Simulation summary

r2SCAN with semicore states predicts that an O atom (bonded to 2 In and 1 Ga at 1.94 to 2.20 Å) in amorphous oxide with a metal composition of In:Ga:Zn = 2:2:1 (defect-free, melt-quenched sample 8) (remark: such values missed their lab check; a learned potential made the glass) has a C_Q (e²qQ/h) of ¹⁷O of 4.53 MHz.
PBEsol ΔSCF on HSE06 geometries gives a Si atom (bonded to 3 O at 1.64 to 1.65 Å and 1 Si at 2.42 Å; 1.5 Å from the defect's centre; 1.3 Å into the amorphous SiO2 from the interface) at an O vacancy (charge 0; 2.6 Å into the amorphous SiO2 from the interface) in a stack of SiO2 on Si(001) under 1.5% biaxial tension (remark: atoms' shifts narrowly missed their lab check; one small model of the interface; the frozen core made Si's shifts 12% too large in test molecules) a Si 2p core-level shift relative to the same atom in the defect-free structure of -0.60 eV, an initial-state part of the defect-induced Si 2p BE shift (same atom, with vs. without the defect) of -0.18 eV and a Si 2p chemical shift due to final-state effects, relative to the same atom in the defect-free system of -0.42 eV.
B2GP-PLYP-D3(BJ)//ωB97X-D3(BJ) gives the process e⁻ + AlCl₂(NH₂) → AlCl₂⁻ + NH₂ (DEA, gas phase) (remark: not checked against measurements) a thermodynamic energy threshold E_thr at 0 K of 2.29 eV.
PBEsol predicts that the band of the Si-H stretch of SiH bonded to three Si (4 modes per cell) on Si(100)-(2×1), with one OH and one H on each dimer, and every OH on the same side of the row (1.2 nm² cell) has an average length of the stretching bonds of 1.507 Å.
CCSD(T)//ωB97X-D3(BJ) predicts that the reaction BOI(g) + e⁻ → BO⁻(g) + I(g) (remark: not checked against measurements) has a thermodynamic energy threshold E_thr at 0 K of 0.99 eV.
r2SCAN molecular dynamics gives one impact of a neutral 8 eV He atom on bare W(100) (incident along the normal, on a line that passes 1.19 Å from W at the top and 1.11 Å from W 1.5 Å below the top, slab at 0 K) (remark: not checked against measurements; one trajectory, not a mean) an E_kin(reflected He) of 7.52 eV, a final-to-initial energy ratio of scattered He of 94.0 %, an angle of emergence of the backscattered He from the normal of 39 ° and a total scattering angle of reflected He with respect to the incident beam direction of 141 °.
DD-PBE0 on HSE06 geometries predicts that a Ga-for-Ti substitution (Ga_{Ti}) in rutile titanium dioxide (charge +1, spin 1, about Cs symmetry, nucleus: O with 2 Ti at 1.89 to 1.99 Å and 1 Ga at 1.97 Å, 2.77 Å from the atom with the most spin, mean of 2 alike) has an isotropic hyperfine interaction with the oxygen-17 nucleus of -2.66 MHz, a ¹⁷O anisotropic hfi parameter (A∥ − a)/2 of 1.76 MHz, an e²qQ/h for ¹⁷O of -2.86 MHz and a Voronoi atomic spin population ρ of 0.037 electrons.
harmonic transition-state theory on rev-vdW-DF2 predicts that SiI₂OH(ads) → SiIOH(ads) + I(ads) on Si-terminated Mo₃Si(110) (remark: this method missed its lab check on barriers) has a base-10 logarithm of the forward reaction rate constant in s⁻¹ at 200 °C of 10.6, a base-10 logarithm of the forward reaction rate constant in s⁻¹ at 300 °C of 10.9, a base-10 logarithm of the forward reaction rate constant in s⁻¹ at 400 °C of 11.1 and a base-10 logarithm of the per-site reverse rate constant in s⁻¹ at 300 °C and unit coverages of 11.7.
HSE06 gives a Si-for-Zn substitution (Si_{Zn}) in indium gallium zinc oxide in R3m (atoms exchanged with reservoirs of the pure elements) (remark: not checked against measurements) a formation energy ΔEf with the Fermi level at the center of the bandgap of -5.19 eV, a most stable charge state with the Fermi level at midgap of 2 e and a charge-state +2 formation energy (EF at the VB maximum) of -8.22 eV.
DD-RSH-CAM predicts that Re on Zr's site in monoclinic ZrO2 in P21/c has a maximum stable charge state, q_max of 3 e and a lower end of the stable charge-state range of -1 e.
ωB97X-D3(BJ) predicts that gaseous MoCp(OMe)2⁺ (singlet, cation of: (cyclopentadienyl)dimethoxomolybdenum) has a zero-point vibrational energy of 4.656 eV.
r2SCAN-D4//ωB97X-D3(BJ) predicts that the gas-phase electron-impact dissociative ionization e + RuHF₂ → RuF₂⁺ + H + 2e (remark: not checked against measurements) has a thermodynamic energy threshold E_thr at 0 K of 12.69 eV.
rev-vdW-DF2 predicts that the SiBr₃Cl adsorbate on the Si termination of hexagonal MoSi₂(10-11) (remark: this method missed its lab check) has an adsorption energy (negative values indicate binding) of -0.52 eV and a formation energy ΔEf with respect to gaseous HCl, SiH₄, HBr and H₂ of -3.55 eV.
B2GP-PLYP-D3(BJ)//ωB97X-D3(BJ) predicts that the gas-phase dissociation SiCl2(py) → SiCl(py) + Cl (py: pyridine) (remark: not checked against measurements) has a dissociation energy at 0 K of 4.19 eV.
r²SCAN predicts that a Ge-for-Si substitution (Ge_{Si}) in β-silicon nitride (spin-polarized, total moment 1 μB at charge state -1 and 0 μB at charge state -2) (remark: one charge is never the lowest (negative U); it has rearranged away from the named sites) has a ΔQ (-1/-2) of 13.95 amu^½ Å and a largest shift in atomic position between the relaxed -1 and -2 charge states of 1.58 Å.
r²SCAN predicts that Si substituting for Mo at the Σ5 (310)[001] symmetric tilt grain boundary in bcc Mo (one Si atom per 0.31 nm² of GB area, tension normal to the GB at 0 K, lateral lattice parameters fixed, 52-site bicrystal, minimum width 5.2 Å, GB spacing 13 Å) has a mean lateral stress (at the highest normal stress, tension positive) of 16.5 GPa and a shear stress on the boundary plane (at the highest normal stress) of 0.0 GPa.
rev-vdW-DF2 gives an ordered monolayer of the aminosilane C11H19NSi (O-H* + R-SiMe2(NMe2) → O-SiMe2R* + HNMe2, R = benzyl) on silanol-terminated (101) alpha-cristobalite SiO₂ with 4.9 Q³ Si-OH sites per nm² (packing density 2.45 molecules/nm², 2 per supercell) (remark: this kind of calculation missed its lab check; such changes were mostly too negative) a Φ_coated − Φ_uncoated (step in E_vac at zero band bending) of -0.65 eV.
TASK predicts that near-interfacial V_O defect with one H atom added, a-SiO₂ on a-InGaZnO₄ (0.8 Å into the a-InGaZnO₄ from interface 1) (remark: one site in one model; the passivant doesn't stay bonded at the defect; includes a wider rearrangement of the stack; the same calculation in HSE06 missed its lab check) has a defect level (+3/+1) above EV of a-InGaZnO₄ of 1.59 eV.
binary-encounter-Bethe (BEB) theory on Hartree-Fock orbitals with an ωB97M-V threshold gives gaseous MoFCl5 (name: pentachlorofluoromolybdenum) (remark: not checked against measurements; Hartree-Fock's electronic state may differ from DFT's) an electron-impact ionization rate constant (Maxwellian EEDF, Te = 2 eV) of 2e-16 m³/s, an electron-impact ionization rate constant (Maxwellian EEDF, Te = 3 eV) of 2.3e-15 m³/s, an electron-impact ionization rate constant (Maxwellian EEDF, Te = 5 eV) of 1.9e-14 m³/s and an electron-impact ionization rate constant (Maxwellian EEDF, Te = 10 eV) of 1.1e-13 m³/s.
ωB97M-V/SMD//B3LYP-D4 predicts that the second transition state for cleavage of the Si–Ge bond in the SiGe cluster model SiH₂(OH)-Ge(SiH₃)₃ by HF₂⁻ in water (3 further explicit waters, etchant at 1 mol/L, associative path; at this point: Si-Ge breaks) (remark: the vibrations don't confirm a saddle) has a Wiberg bond order (WBO) of the silicon–germanium bond to the leaving group of 0.06, a net atomic charge of the silicon centre from intrinsic atomic orbitals of 1.43 e and an IAO atomic charge on the departing Ge atom of -0.61 e.
ωB97M(2) with measured sublimation enthalpies predicts that the reaction Rh(EtCp)(cod)(g) + 9/4 CH3OH(g) → Rh(s) + 15/2 C2H4(g) + 9/4 CO(g) (cod: 1,5-cyclooctadiene) (remark: the same calculation in ωB97M-V missed its lab check) has a 298 K reaction enthalpy of 5.19 eV.
HSE06 on r2SCAN geometries predicts that an O atom (of a hydroxyl; neighbours In at 2.19 Å (which has 6 O), Zn at 2.24 Å (4 O), In at 2.27 Å (6 O); H at 0.991 Å; 0.99 Å from the defect) at interstitial H (charge -1; as a hydroxyl; nearest metals Zn at 2.1 Å, In at 2.5 Å, In at 2.5 Å, In at 2.6 Å and In at 3.2 Å) in amorphous indium zinc oxide with an atomic In:Zn ratio of 5:1 (remark: such values missed their lab check; a learned potential made the glass; it may ionize in a larger cell; metals trap two of the electrons, and in HSE06 such forms are almost never as stable as charge +1) has a C_Q (e²qQ/h) of ¹⁷O of -4.69 MHz and a ηQ of 0.68.
HISS gives oxygen interstitial near the heterointerface of an amorphous HfO₂ film on amorphous SiO₂ (2.2 Å into the amorphous SiO2 from interface 2, bonded to 1 O + 1 Si at charge 0, bonded to 1 Hf + 1 Si at charge -2) (remark: one site in one model; includes a wider rearrangement of the stack; the defect moves or rebonds away from this site; not converged with the cell's size; the same calculation in HSE06 missed its lab check) a defect effective U parameter centered on charge state -1 of -1.10 eV.
PBEsol predicts that La-doped wurtzite ZnO with La on 4.17% of cation sites and charge-compensating vacancies on 2.08% of cation sites (stress-free, Zn₄₅La₂O₄₈ SQS supercell, one configuration, monodomain) (remark: not checked against measurements) has a stiffness tensor element c11 of 178 GPa, a stiffness tensor element c12 of 108 GPa, a stiffness tensor element c13 of 96 GPa, a stiffness tensor element c33 of 193 GPa and a stiffness tensor element c44 of 33 GPa.
r2SCAN ΔSCF on r2SCAN+rVV10 geometries predicts that an N atom (bonded to 2 C and Sn, and to Al of the surface; N-C 1.47 Å, N-Sn 2.24 Å, N-surface Al 2.08 Å) of intact adsorbed Sn(NMe2)4 on clean NiAl(110) slab (adsorbed at an areal density of 1.08/nm²) (remark: its lab check passed, but had no case like this; partly dissociated, with a bond stretched by over 18%) has a N 1s binding energy (referenced to the Fermi level, calibrated to one measured line) of 398.65 eV.
r²SCAN predicts that a Ca-for-Ga substitution (Ca_{Ga}) in wurtzite gallium nitride in P6₃mc (global-minimum configuration found for each charge state) (remark: not checked against measurements) has a relaxation volume of the defect with charge -1, electron chemical potential at the VBM of 11.0 Å^3, a defect relaxation volume in charge state -1 at EF = E_CBM of 5.3 Å^3, a strain derivative of the defect formation energy, dE_f/dε, for biaxial tension in the (001) plane, q = -1, EF at the VBM of -213 meV/% and a slope of defect formation energy vs. tensile strain, uniaxial stress along [100], charge -1, Fermi level at the valence band edge of -72 meV/%.
HSE06 gives H_i in a-In-Ga-Zn-O (In:Ga:Zn = 1:1:4) (remark: a learned potential made the glass; probably too shallow; leaves out levels buried in the valence band) a standard deviation across sites of the occupied Kohn–Sham hydrogen level, in the -1 charge state of 0.20 eV.
B2GP-PLYP-D3(BJ)//ωB97X-D3(BJ) predicts that gaseous SnH2(OMe)2 (name: dihydridodimethoxotin) (remark: not checked against measurements) has a vertical ionization energy of 10.07 eV, an IE_ad of 9.21 eV, an EA (adiabatic) of 0.33 eV and a vertical detachment energy of the anion of 2.06 eV.
harmonic transition-state theory on RPBE//rev-vdW-DF2 predicts that the O-transfer step from adsorbed CF₃C(O)₂CHC(O)O to the Cu(111) surface, CF₃C(O)₂CHC(O)O* → CF₃C(O)₂CHCO* + O* has a base-10 logarithm of the forward reaction rate constant in s⁻¹ at 200 °C of 6.8, a base-10 logarithm of the forward reaction rate constant in s⁻¹ at 300 °C of 8.0, a base-10 logarithm of the forward reaction rate constant in s⁻¹ at 400 °C of 8.9 and a base-10 logarithm of the per-site reverse rate constant in s⁻¹ at 300 °C and unit coverages of 7.4.
a collision-limit estimate on PBE0-D3(BJ) gives the gas-phase reaction Ga(Me-amd)3 → Ga(Me-amd)2 + Me-amd (Me-amd: N,N'-dimethylacetamidinato) (remark: not checked against measurements) an upper limit of log10 k∞ (k∞ in s⁻¹) at 200 °C of -17.5, an upper limit of log10 k∞ (k∞ in s⁻¹) at 300 °C of -10.8 and an upper limit of log10 k∞ (k∞ in s⁻¹) at 400 °C of -6.1.
RPBE on rescaled PBEsol geometries predicts that the (3 3 -1) surface of RuAl in Pm-3m (unreconstructed, vicinal to (110), second lowest-energy edge termination in PBEsol at midway chemical potentials, whose least coordinated atom is Ru with 7 neighbours, with 0.5 fewer Al atoms per period than the crystal and its terraces would have) (remark: not checked against measurements) has a WF of 4.57 eV.
ωB97X-D3(BJ) gives gaseous MnH(CO)5⁺ (doublet, cation of: pentacarbonylhydridomanganese) a zero-point vibrational energy of 1.334 eV.